DFT results

With r2SCAN, we obtain for Ga3BAsBi3 [Cm] a N(E) within ~0.4 eV of EF of 0.059 states/eV per atom, a highest zone-center phonon frequency of the computed cell of 528.1 cm^-1 and a Ga₄AsBi₃–B₄AsBi₃ mixing energy (I4̄2m endmembers as reference) of 47.73 meV atom⁻¹.
Calculations on TaMo₃Se₇Te [P3m1, trigonal] (at 3 GPa) with r2SCAN+D3(BJ) yield a N(E) within ~0.4 eV of EF of 0.216 states/eV per atom.